Calculated properties

An isolated sheet of Sb6SSe2Te6 (#8) (2L) was studied in HSE06@PBE (remark: doubtful), where its E_vac − E_VBM equals 4.51 eV.

Within revPBE, a (001) surface slab of NiSi (thickness ≈ 11 Å, Pt substituted for the outermost Ni) is found to have a D(E) averaged from about 0.2 eV below to about 0.2 eV above EF of 0.367 states/eV per atom.